DFT results

crystal & symmetry & case & theory & remark & result \\
\hline
wurtzite AlN & P63mc & Ta on Al's site, charge +1, spin 1/2, about Cs symmetry, nucleus: Al with 4 N at 1.86 to 1.90 Å, 3.2 Å from the atom with the most spin, mean of 2 alike & PBEsol on HSE06 geometries & the sign means little, as η is near 1 & aluminum-27 nuclear quadrupole coupling eQV_zz/h -3.57 MHz \\
alpha-aluminium oxide & - & complex of a Ga dopant on an Al site and the Cu interstitial, charge +3, spin 1, about C1 symmetry, nucleus: Al with 6 O at 1.80 to 1.99 Å and 1 Cu at 2.28 Å, 2.28 Å from the atom with the most spin & r2SCAN on HSE06 geometries & - & aluminum-27 nuclear quadrupole coupling eQV_zz/h -0.80 MHz; Voronoi spin population of the atom -0.005 electrons \\